[rev-vdW-DF2] interstitial N in the Ru(10-10) subsurface, the most weakly bound atom of an adsorbed layer of 10.1 N atoms/nm² (7 per cell), with the others left on the surface, most stable site 2.15 to 4.3 Å deep: frozen-host frequency of the lowest-lying of the three vibrational modes of the nitrogen atom = 361 1/cm, frequency ν of the second stiffest of the three localized N modes with the host held fixed = 545 1/cm, N vibrational frequency (highest of three modes, frozen lattice) = 558 1/cm
[rev-vdW-DF2] N_ad on Ti5Si3(0001) (mixed Si/Ti termination), 2.1 N atoms/nm², most stable site: frozen-host frequency of the lowest-lying of the three vibrational modes of the nitrogen atom = 352 1/cm, frequency ν of the second stiffest of the three localized N modes with the host held fixed = 359 1/cm, N vibrational frequency (highest of three modes, frozen lattice) = 482 1/cm